First-principles data

formula, case, method, remark, result
SiClN(CH₃)₂* → N(CH₃)₂* + SiCl* on Si-terminated PtSi(011) (b < a < c), -, harmonic transition-state theory on optB88-vdW//rev-vdW-DF2, the same calculation in rev-vdW-DF2 missed its lab check on barriers, "decadic logarithm of the forward rate coefficient in s⁻¹ at 200 °C 8.2; decadic logarithm of the forward rate coefficient in s⁻¹ at 300 °C 9.1; decadic logarithm of the forward rate coefficient in s⁻¹ at 400 °C 9.7; log10(k_rev/s⁻¹) at 300 °C, per site at unit coverages 6.8"
splitting of CH₂C(C)CH* into CH₂CC* and CH* on the RuAl(100) surface with aluminum as the outermost layer, -, harmonic transition-state theory on r2SCAN+rVV10//rev-vdW-DF2, the same calculation in rev-vdW-DF2 missed its lab check on barriers, "decadic logarithm of the forward rate coefficient in s⁻¹ at 200 °C 2.0; decadic logarithm of the forward rate coefficient in s⁻¹ at 300 °C 4.1; decadic logarithm of the forward rate coefficient in s⁻¹ at 400 °C 5.7; log10(k_rev/s⁻¹) at 300 °C, per site at unit coverages 4.6"
the reaction CH2C(C)CC* → CH2CCC* + C* on Ru(0001), -, harmonic transition-state theory on RPBE//rev-vdW-DF2, -, "decadic logarithm of the forward rate coefficient in s⁻¹ at 200 °C 2.7; decadic logarithm of the forward rate coefficient in s⁻¹ at 300 °C 4.7; decadic logarithm of the forward rate coefficient in s⁻¹ at 400 °C 6.0; log10(k_rev/s⁻¹) at 300 °C, per site at unit coverages 2.6"
reaction Rh(CH3C(O)CHC(CH2)O)(cod)* → Rh(cod)* + CH3C(O)CHC(CH2)O* on Rh(211), "cod: 1,5-cyclooctadiene", harmonic transition-state theory on rev-vdW-DF2, this method missed its lab check on barriers, "decadic logarithm of the forward rate coefficient in s⁻¹ at 200 °C 5.1; decadic logarithm of the forward rate coefficient in s⁻¹ at 300 °C 6.5; decadic logarithm of the forward rate coefficient in s⁻¹ at 400 °C 7.4; log10(k_rev/s⁻¹) at 300 °C, per site at unit coverages 1.8"
elementary step SiBrCl* → SiCl* + Br* over the silicon-terminated (021) facet of C49-phase TiSi₂ (axis convention a < c < b), -, harmonic transition-state theory on RPBE//rev-vdW-DF2, "the surface itself rearranges; no saddle, as the path falls straight to the products", "decadic logarithm of the forward rate coefficient in s⁻¹ at 200 °C 8.9; decadic logarithm of the forward rate coefficient in s⁻¹ at 300 °C 9.5; decadic logarithm of the forward rate coefficient in s⁻¹ at 400 °C 10.0; log10(k_rev/s⁻¹) at 300 °C, per site at unit coverages 4.0"
the reaction Ta((CH3)3CN)(N(CH3)2)3* → Ta((CH3)3CN)(N(CH3)2)2* + N(CH3)2* on N-terminated ε-TaN(10-11), -, harmonic transition-state theory on optB88-vdW//rev-vdW-DF2, the same calculation in rev-vdW-DF2 missed its lab check on barriers, "decadic logarithm of the forward rate coefficient in s⁻¹ at 200 °C 13.0; decadic logarithm of the forward rate coefficient in s⁻¹ at 300 °C 13.1; decadic logarithm of the forward rate coefficient in s⁻¹ at 400 °C 13.1; log10(k_rev/s⁻¹) at 300 °C, per site at unit coverages -6.0; common logarithm of the reaction probability per molecule striking the surface from the gas at 300 °C 0.0"
the reaction CH* + O* → OH* + C* on Mo(111), -, harmonic transition-state theory on optB88-vdW//rev-vdW-DF2, the same calculation in rev-vdW-DF2 missed its lab check on barriers, "log10 k_fwd (s⁻¹ per site, unit coverages) at 200 °C 4.3; log10 k_fwd (s⁻¹ per site, unit coverages) at 300 °C 5.8; log10 k_fwd (s⁻¹ per site, unit coverages) at 400 °C 6.9; log10(k_rev/s⁻¹) at 300 °C, per site at unit coverages 11.3"
the reaction Al(CH3CH(CH2)CH3)2F* → Al(CH3CH(CH2)CH3)F* + CH3CH(CH2)CH3* on Al/Rh-terminated RhAl(110), -, harmonic transition-state theory on rev-vdW-DF2, this method missed its lab check on barriers, "decadic logarithm of the forward rate coefficient in s⁻¹ at 200 °C 8.6; decadic logarithm of the forward rate coefficient in s⁻¹ at 300 °C 9.4; decadic logarithm of the forward rate coefficient in s⁻¹ at 400 °C 9.9; log10(k_rev/s⁻¹) at 300 °C, per site at unit coverages 8.2; common logarithm of the reaction probability per molecule striking the surface from the gas at 300 °C 0.0"